Simulation summary

Within optB86b-vdW, IrSn₂ (space group I4/mcm) is found to have a mean density of states in a window of roughly ±0.2 eV centred on EF of 0.364 states/eV per atom and a total energy with respect to the Fm3̄m structure of 40.44 meV per atom.
Within MACE-MPA-0+D3(BJ) (machine-learned potential), RbK₄AuAs₂ (space group R3̄m) is found to have a formation energy per atom of -0.45 eV/atom.
Cd₂SiS₄ (space group I4̄2m) was studied in MACE-MPA-0+D3(BJ) (machine-learned potential), where its formation energy per atom equals -0.72 eV/atom.
Within r2SCAN, Cu₃AlS₄ (space group I4̄2m) (+0.75% [001] uniaxial strain) is found to have a frequency of the lowest Γ-point optical mode (negative values denote imaginary frequencies) of 96.64 cm⁻¹.
Li₃H₃I₂ClBr₃ (space group Cm) was studied in PBEsol, where its mean atomic volume equals 24.5 A^3/atom.
MgVO₃ (space group Cmcm) (+0.8% (100) biaxial strain) was studied in PBEsol+U, where its maximum spin magnetic moment on a single atom equals 1.041 Bohr magnetons.
Within HSE06, Ag₂CdSiSe₄ (space group I4̄2m) is found to have a lattice parameter a of 5.841 Å, a lattice parameter c of 12.16 Å, a crystallographic density Dx of 5.379 g/cm3, an average distance from each atom to its closest neighbor of 2.432 Å, a shortest Se–X distance (X in the first shell) of 2.290 Å and a distance from selenium to the furthest atom in its first coordination sphere of 2.691 Å.
Within DD-RSH-CAM, InSbS₃ (space group C2/m) (+1% equibiaxial strain in (100), other strain components zero) is found to have a theoretical E_gap of 1.81 eV.
Within HSE03, PdNiAuIn (space group Pmmm) (-3% biaxial strain in the (001) plane, other dimensions held) is found to have a theoretical E_gap of 0.00 eV.
TiTa₄NbC₆ (space group P3m1) was studied in PBEsol, where its elastic stiffness coefficient c33 equals 570.1 GPa, its elastic stiffness coefficient c44 equals 258.8 GPa, its polycrystalline Poisson's ratio ν (Hill average) equals 0.220, its polycrystalline longitudinal sound velocity equals 7.213 km s⁻¹, its polycrystalline transverse sound velocity equals 4.324 km s⁻¹ and its elastic-constant Debye temperature TD equals 644.5 K.
In₃GaSe₃S (space group Cm) was studied in HSE06+D3(BJ), where its theoretical E_gap equals 1.35 eV.
BaScZn₄ (space group Pmmm) was studied in PET-OMat-S (machine-learned potential), where its frequency of the lowest Γ-point optical mode (negative values denote imaginary frequencies) equals 69.55 cm⁻¹.